Computed values

Task: estimate the PBEsol+DMFT result for orthorhombic MnNi₅ (Amm2).
Answer: maximum long-time d-shell magnetic moment in the paramagnetic phase 3.407 μ_B and maximum equal-time d-shell moment 3.593 μ_B

Q: What does PBEsol+DMFT give for ZrNbC (P3m1) (1 + 1 superlattice)?
A: The maximum long-time d-shell magnetic moment in the paramagnetic phase is 0.105 μ_B, the maximum equal-time d-shell moment is 1.690 μ_B and the quasiparticle mass renormalization is 1.047.

Q: What does PBEsol+DMFT give for tetragonal Fe₄Co₂SiGe (P-4m2) (1:1 superlattice)?
A: The maximum long-time d-shell magnetic moment in the paramagnetic phase is 2.479 μ_B and the maximum equal-time d-shell moment is 2.699 μ_B.

Task: estimate the PBEsol+DMFT result for tetragonal VZnAlGa (I-4m2) (1:1 superlattice).
Answer: maximum long-time d-shell magnetic moment in the paramagnetic phase 0.534 μ_B, maximum equal-time d-shell moment 1.992 μ_B and quasiparticle mass renormalization 1.467

Q: What does PBEsol+DMFT give for hexagonal HfNbCSe (P-6m2)?
A: The maximum long-time d-shell magnetic moment in the paramagnetic phase is 0.056 μ_B, the maximum equal-time d-shell moment is 1.687 μ_B and the quasiparticle mass renormalization is 1.064.

Task: estimate the PBEsol+DMFT result for Nd2MnReGe2 (P-4m2) (1 + 1 superlattice).
Answer: maximum long-time d-shell magnetic moment in the paramagnetic phase 2.793 μ_B and maximum equal-time d-shell moment 3.130 μ_B

Q: What does PBEsol+DMFT give for trigonal VSeS (P-3m1) (2:2 superlattice)?
A: The maximum long-time d-shell magnetic moment in the paramagnetic phase is 0.465 μ_B, the maximum equal-time d-shell moment is 1.874 μ_B and the quasiparticle mass renormalization is 1.456.

Q: What does PBEsol+DMFT give for tetragonal Nb₂Co₄AlGa (P4/nmm) (2:2 superlattice)?
A: The maximum long-time d-shell magnetic moment in the paramagnetic phase is 0.558 μ_B, the maximum equal-time d-shell moment is 1.703 μ_B and the quasiparticle mass renormalization is 1.996.

Task: estimate the PBEsol+DMFT result for MgZrNi4 (F-43m).
Answer: maximum long-time d-shell magnetic moment in the paramagnetic phase 0.075 μ_B, maximum equal-time d-shell moment 1.002 μ_B and quasiparticle mass renormalization 1.353

Task: estimate the PBEsol+DMFT result for monoclinic Au₄TiCu (C2/m) (2:2 superlattice).
Answer: maximum long-time d-shell magnetic moment in the paramagnetic phase 0.299 μ_B, maximum equal-time d-shell moment 1.675 μ_B and quasiparticle mass renormalization 1.210

Task: estimate the PBEsol+DMFT result for tetragonal Pt₂NiGa (I4/mmm).
Answer: maximum long-time d-shell magnetic moment in the paramagnetic phase 0.425 μ_B, maximum equal-time d-shell moment 1.030 μ_B and quasiparticle mass renormalization 2.049

Q: What does PBEsol+DMFT give for hexagonal NbIr₃ (P6₃/mmc)?
A: The maximum long-time d-shell magnetic moment in the paramagnetic phase is 0.030 μ_B, the maximum equal-time d-shell moment is 1.700 μ_B and the quasiparticle mass renormalization is 1.009.

Task: estimate the PBEsol+DMFT result for MnP-type nickel monosilicide (Pnma).
Answer: maximum long-time d-shell magnetic moment in the paramagnetic phase 0.027 μ_B, maximum equal-time d-shell moment 0.972 μ_B and quasiparticle mass renormalization 1.107

Q: What does PBEsol+DMFT give for hexagonal CoMoAs₂ (P6₃/mmc)?
A: The maximum long-time d-shell magnetic moment in the paramagnetic phase is 0.107 μ_B, the maximum equal-time d-shell moment is 1.758 μ_B and the quasiparticle mass renormalization is 1.214.

Task: estimate the PBEsol+DMFT result for orthorhombic Co₃Pt (Pmmn).
Answer: maximum long-time d-shell magnetic moment in the paramagnetic phase 0.893 μ_B, maximum equal-time d-shell moment 1.668 μ_B and quasiparticle mass renormalization 2.268

Q: What does PBEsol+DMFT give for an ultrathin sheet of Ni₂SnTe₂ (parallel-stacked bilayer, Te on top of Te)?
A: The maximum long-time d-shell magnetic moment in the paramagnetic phase is 0.051 μ_B, the maximum equal-time d-shell moment is 0.975 μ_B and the quasiparticle mass renormalization is 1.171.

Q: What does PBEsol+DMFT give for tetragonal Sc₃Ru₂Co (P4/mmm)?
A: The maximum long-time d-shell magnetic moment in the paramagnetic phase is 0.191 μ_B, the maximum equal-time d-shell moment is 1.415 μ_B and the quasiparticle mass renormalization is 1.203.

Task: estimate the PBEsol+DMFT result for hexagonal MnAl₂Ge (P6₃/mmc).
Answer: maximum long-time d-shell magnetic moment in the paramagnetic phase 0.314 μ_B, maximum equal-time d-shell moment 1.901 μ_B and quasiparticle mass renormalization 1.319

Task: estimate the PBEsol+DMFT result for monoclinic CrIrCo (P2₁/m).
Answer: maximum long-time d-shell magnetic moment in the paramagnetic phase 0.227 μ_B, maximum equal-time d-shell moment 2.042 μ_B and quasiparticle mass renormalization 1.371

Task: estimate the PBEsol+DMFT result for orthorhombic Fe₂CoNi₂Ir₇ (Cmmm) (1:1 superlattice).
Answer: maximum long-time d-shell magnetic moment in the paramagnetic phase 1.411 μ_B, maximum equal-time d-shell moment 2.241 μ_B and quasiparticle mass renormalization 1.886

Q: What does PBEsol+DMFT give for monoclinic Hf₄V (C2/m)?
A: The maximum long-time d-shell magnetic moment in the paramagnetic phase is 1.842 μ_B and the maximum equal-time d-shell moment is 2.493 μ_B.